When Hg3ZnS3Te (space group Pm) (in the unit cell of Cd3ZnS3Te) is calculated with hybrid DFT (HSE06), the calculated minimum direct band gap is 0.578 eV. We ran mBJ on 27R-SiC ([1-100] axis strained uniaxially by +3%) and found that its calculated minimum direct band gap is 4.073 eV. In the lab, unstrained SiC (cubic, F-43m) shows a smallest direct gap of 6.0 eV (300 K). We ran DFT (PBEsol) on GeSi3 (space group P-4m2) and found that its calculated minimum direct band gap is 0.520 eV. We ran hybrid DFT (HSE06) on SrCaZrPbO6 (space group R3) ([1-100] axis strained uniaxially by -0.8%) and found that its calculated minimum direct band gap is 4.095 eV. When SnF3 (space group Fm-3m) is calculated with DFT (r2SCAN), the calculated minimum direct band gap is 3.908 eV. We ran DFT (PBEsol) on AlB3N4 (space group P-4m2) ((001) in-plane biaxial strain of +1.2%) and found that its calculated minimum direct band gap is 3.235 eV. When ordered In0.25Al0.75Bi (space group Cm) (in the unit cell of InAl3Sb4) is calculated with PBE0+SOC (remark: doubtful: the k-mesh, or the interpolation on it, may be too coarse), the calculated minimum direct band gap is 0.434 eV. We ran evGW0@r²SCAN on scandium indium nitride (Sc2InN3) (space group C2/c) and found that its calculated minimum direct band gap is 2.646 eV.